ThRu2Si2 in Fddd, #70, slab: large
functional: RPBE
remark: +0.98 eV on another face
ΔE_H* − ΔE_N* (RPBE): 0.52 eV